At the r2SCAN+rVV10 level, the (010) surface plane of C18H20CuN4O6 (No. 2) (H termination above O (out of COH), N, H, C, CH (out of COH), CH, C and C) shows an average surface stress (f_xx + f_yy)/2 (positive in tension) of 0.1 N/m.

At the r2SCAN with HSE06 band edges level, Sn on the Sb site in Y3Au3Sb4 (No. 220) (in the growth that favours it most) (remark: further charges may be stable) shows a defect formation energy E^f for a mid-gap Fermi level of 0.40 eV.

At the r2SCAN with HSE06 band edges level, Ce on Ca's site in SrCa3Hf4O12 (Pm) (site 1b at 0.98 0.5 0.91) shows a ZPL position for electron capture by a center of charge +2 of 3.33 eV, a lattice relaxation energy for electron capture by the +2 charge state of 0.96 eV, an average phonon energy ⟨ħω⟩ for electron trapping at a defect of charge +2 of 63 meV, a lower bound on the HR factor for electron capture at charge +2 of 15.2, a configuration-coordinate crossing-point barrier for electron capture by the +2 charge state of 1.45 eV and a vertical emission energy for radiative electron capture by the +2 state of 2.37 eV.

At the r2SCAN level, the (10-10) surface plane of Ca2PdGe3 (No. 191) (half a layer of Ca termination above 2 Ge) shows an average surface stress (f_xx + f_yy)/2 (positive in tension) of 0.7 N/m.